crystal	symmetry	theory	result
Mg₃ZrTi₂Pd₆	Immm	r2SCAN meta-GGA	mean interatomic distance between titanium and its 8 nearest neighbouring atoms 2.732 Å
TiSe₃	P2₁/m	r²SCAN+D3(BJ)	mean interatomic distance between titanium and its 8 nearest neighbouring atoms 2.665 Å
Nb4TaTi3Si4	C2/m	r2SCAN meta-GGA	mean interatomic distance between titanium and its 8 nearest neighbouring atoms 2.619 Å; mean interatomic distance between tantalum and its 8 nearest neighbouring atoms 2.632 Å
V₆Mo₃TiCr₂	Immm	r2SCAN meta-GGA	mean interatomic distance between titanium and its 8 nearest neighbouring atoms 2.669 Å